* gas-phase reaction GeMe3(tBu) → GeHMe3 + Me2C=CH2: PBE0-D3(BJ) (remark: not checked against measurements) enthalpy of reaction at 298 K 102.2 kJ mol⁻¹, reaction entropy at a temperature of 298 K and a pressure of 1 bar 177 J/(mol K)
* CHC(CH)OH adsorbed on the Ni (111) facet: rev-vdW-DF2 shortest interfacial C–Ni bond, adsorbate C to surface Ni 1.89 Å, intramolecular C–H bond length of the adsorbed species 1.11 Å, internal C-C bond length of the adsorbate 1.43 Å, intramolecular C–O bond length of the adsorbed species 1.36 Å, intramolecular O–H bond length of the adsorbed species 0.98 Å
* perovskite-type SrTiO3 in which barium replaces 1 of the strontium atoms in 4 formula units, (001) film at +1% biaxial strain, space group Pm: DFT (LDA) (remark: not checked against measurements; for one orientation of the dopants) E(strained) − E(stress-free) 9.8 meV per formula unit, mean biaxial stress (negative if compressive) 2.6 GPa
* O_Ta in ε-TaN(10-11) (N termination, site depth 0.6 Å), O relaxes off the site: rev-vdW-DF2 (remark: this method missed its lab check on pure metals; metastable, as the impurity lies over 1 eV lower away from the site) substitutional formation energy E_f (μ_O from gaseous H2O minus H2, μ_Ta from bulk solid Ta) 1.20 eV
* pristine TiN(100), reaction [C5H7O2]* + Zr(NMe2)4 → NMe2* + [C5H7O2]Zr(NMe2)3* (Zr(NMe2)4 = tetrakis(dimethylamido)zirconium) at a full inhibitor layer of acetylacetone (enol) (bound by Hacac → C5H7O2* + ½ H2; 3.4 per nm²), 1.78 nm² cell: optB88-vdW//r2SCAN+rVV10 (remark: not checked against measurements; from a constrained structure, not a true saddle) transition-state energy relative to the separated reactants 3.25 eV
* hydrogenated amorphous silicon, with 10% H (modelled as H12Si108), reaction Si-Si + HF → Si-F + H-Si of one molecule with one Si-Si bond, at one 2.36 Å bond picked as typical, with the attacked Si bonded to 4 Si, and the leaving Si to 4 Si at angles of 88°, 102° and 111° to the bond: rev-vdW-DF2 on r2SCAN+rVV10 geometries (remark: the same calculation in r2SCAN+rVV10 missed its lab check on reaction energies; a learned potential made the glass; other bonds change too; some cells of the glass have a lower form) energy of reaction from the separated gas molecule and glass, negative when energetically favored 0.10 eV
* initially bare AlN(10-10), after adsorbing 4.3 HBr per nm², removal of one surface atom as AlBr3(g), 0.93 nm² cell: r2SCAN+rVV10 (remark: not checked against measurements; an upper bound) energy cost of removal at the easiest site found, with any ligands abstracted from the surface 7.49 eV
* a-InGaZnO4 cooled at a rate of 270 × 10¹² K/s, O atom (neighbours Ga at 1.88 Å (which has 4 O), Zn at 1.98 Å (3 O), Zn at 2.04 Å (4 O), In at 2.37 Å (5 O); 3.19 Å from the defect) at an O vacancy (charge +1; the missing O was bonded to 1 In and 2 Zn; nearest metals Zn at 1.9 Å, Zn at 2.0 Å, In at 2.7 Å, Ga at 3.6 Å and Zn at 3.6 Å): LAK on r2SCAN geometries (remark: not checked against measurements; a learned potential made the glass; this form is never the stable one in HSE06) isotropic ¹⁷O hyperfine constant a_iso -50.4 MHz, principal ¹⁷O HFCC (smallest in magnitude) -41.0 MHz, principal ¹⁷O hyperfine coupling constant of intermediate magnitude -41.4 MHz, oxygen-17 principal hyperfine parameter A of largest magnitude -68.9 MHz
* germanium-I, interstitial F (F_{i}), in its lowest form at each charge: DD-r2SCAN V_rel (q = +1, E_F = VBM) 18.2 Å³, relaxation volume (charge state +1, electron reservoir at the CBM) 26.0 Å³, biaxial strain coefficient of the defect formation energy ((001) plane, tensile positive), lowest value over all orientations, charge state +1, Fermi energy at the valence-band edge -110 meV/%, largest (most positive) strain derivative of the formation energy among defect orientations, (001) biaxial tension, charge state +1, Fermi level at the valence band maximum -109 meV/%, rate of change of the formation energy with uniaxial-stress tensile strain along [110], q = +1, Fermi energy at the valence band edge, lowest value over orientations -91 meV/%, max. dE_f/dε over orientations (uniaxial stress ∥ [110], tensile ε > 0, q = +1, E_F = E_VBM) -16 meV/%
* sinoite (disilicon dinitride oxide), N-on-O antisite complexed with interstitial H (N_{O}–H_{i}), charge +1, spin 1/2, about Cs symmetry: PBEsol on HSE06 geometries spin population summed over all H atoms 0.02 electrons, spin population summed over all N atoms 0.92 electrons, spin population summed over all O atoms 0.07 electrons, spin population summed over all Si atoms -0.01 electrons
* the second transition state in the aqueous cleavage of the Hf-O bond of Hf(OH)3-OSi(OH)3 (a cluster model of a silicate of Hf) by HF2⁻, 3 further explicit waters, etchant at 1 mol/L, a path on which the metal first binds the new group; at this point: Hf-F forms: ωB97M-V/SMD//B3LYP-D4 Wiberg bond order (WBO) of the hafnium–oxygen bond to the leaving group 0.74, IAO net charge q(Hf) of the central atom 1.83 e, leaving O atom charge (IAO) -0.98 e, Hf-F WBO (bond being formed) 0.07
* In2O3 (amorphous), In atom (bonded to 6 O; 3.40 Å from the defect) at interstitial H (charge -1; as H on metal; nearest metals In at 1.8 Å, In at 2.0 Å, In at 2.2 Å, In at 3.0 Å and In at 3.4 Å): HSE06 on r2SCAN geometries (remark: such values missed their lab check, which had only other elements; a learned potential made the glass; usually not the lowest form at this charge; includes a lasting rearrangement of the glass) ¹¹⁵In nuclear quadrupole coupling constant (C_Q) -163 MHz